Simulation summary

D024 TiPt3 in P63/mmc by optB86b-vdW → density of states within about 0.4 eV of the Fermi level 0.601 states/eV per atom
HfTiSi<sub>2</sub>O<sub>8</sub> (0 1 0) surface in Immm, 9.4 Å thick layer by r2SCAN+rVV10 (remark: doubtful: it includes the strain energy of another functional's geometry) → surface energy 1.41 J/m2
CoAu2CuSn4 in P3m1, (11-20) surface, 6.2 Å film by HSE06 hybrid DFT → work function 4.35 eV
BaCu<sub>2</sub>Ga<sub>5</sub> (0 1 0) surface in Immm, 14.2 Å thick layer by HSE12s → density of states within about 0.2 eV of the Fermi level 0.254 states/eV per atom
Hf<sub>3</sub>VIr<sub>12</sub> in P4/mmm, Au-on-Ir substitution (site 2 of 5), 1 out of 24 by r2SCAN meta-GGA → substitution energy 1.30 eV
Y3C2 in R-3m, (11-20) surface, 7.2 Å film by vdW-DF3-opt2 → work function 2.80 eV
Mn2Sn3O8 in C2/m by r2SCAN meta-GGA → largest spin moment on one atom 4.292 μB
InGa3P3As in R3m, Se substituting for As, 1 in 4 by HSE06 hybrid DFT → calculated widest gap near the Fermi level 1.407 eV, calculated gap between filled and empty levels 0.000 eV
ZrNi<sub>2</sub>Si<sub>2</sub> in I4/mmm, Hf-on-Zr substitution, 1 out of 5 by r2SCAN meta-GGA → substitution energy 0.36 eV
Ag<sub>2</sub>Au<sub>6</sub>Sn in Immm by HSE06 hybrid DFT → calculated band gap 0.00 eV
LaPtSn2 in P21/m, Zr substituting for La (15-fold site), 1 in 8 by r2SCAN meta-GGA → substitution energy 1.77 eV
full-Heusler MnCu<sub>2</sub>In (1 1 0) surface, 8.6 Å thick layer by DFT-LDA → work function 4.63 eV
Sc<sub>4</sub>FeRh<sub>3</sub> in I4/mmm, neutral vacant Fe site, 32-atom simulation cell, with respect to the elemental phases by r2SCAN+rVV10 (remark: doubtful: a missing or small moment may come from starting with too little spin, or none) → formation energy 0.00 eV
AuAsO<sub>3</sub> in C2/m, Se-on-O substitution (2-fold site), 1 out of 24 by DFT (PBEsol) → calculated gap between filled and empty levels 0.000 eV
Y<sub>4</sub>Ir<sub>2</sub>Pd (10-11) surface in R-3m, 8.2 Å thick layer by optB88-vdW → work function 3.02 eV
RhGa4Al in I4/mcm, Si substituting for Al, 1 in 4 by r2SCAN meta-GGA (remark: doubtful: the k-mesh, or the interpolation on it, may be too coarse) → lattice constant a 6.434 Å, lattice constant c 9.506 Å, mean distance from the doped site to its 2 nearest neighbours 2.318 Å
Ni<sub>3</sub>Cu<sub>2</sub>Ga in Cmmm, neutral Ga-on-Cu antisite defect, 36-atom simulation cell by r2SCAN meta-GGA → mean outward shift of the defect site's first shell of neighbours 0.010 Å, largest shift of a host atom 0.074 Å
MnPt<sub>8</sub> in I4/mmm by BEEF-vdW → density of states within about 0.4 eV of the Fermi level 1.156 states/eV per atom, spin polarisation near the Fermi level 18.77 %, largest spin moment on one atom 3.762 μB
Cu<sub>6</sub>SnWSe<sub>8</sub> in I-4m2, Cd-on-Cu substitution, 1 out of 12 by HSE06 hybrid DFT → calculated widest gap near the Fermi level 0.859 eV, calculated gap between filled and empty levels 0.000 eV
ZrTiSe4 in P2/m, Mo substituting for Zr, 1 in 4 by r2SCAN meta-GGA → density of states within about 0.4 eV of the Fermi level 0.250 states/eV per atom, spin polarisation near the Fermi level 44.62 %, net spin moment of the cell 2.333 μB, largest spin moment on one atom 1.692 μB
rhombohedral YMn3Al3GaO12 in R-3, no. 148 by DFT (PBEsol) (remark: not the ground state) → bulk modulus 221 GPa
CuCoS<sub>2</sub>, thin (11-20)-oriented layer, thickness ≈ 12 Å, indices referred to the ordered cell, Zn substituted for the outermost Co by DFT (PBEsol) → work function 5.32 eV
L21 CrCo<sub>2</sub>Ge (1 1 0) surface, 8.0 Å thick layer by HSE06 hybrid DFT → density of states within about 0.2 eV of the Fermi level 0.174 states/eV per atom, spin polarisation near the Fermi level 79.59 %, largest spin moment on one atom 3.333 μB
Cr<sub>2</sub>Pd<sub>4</sub>AgAu in I4/mmm by r2SCAN meta-GGA → formation energy -0.13 eV/atom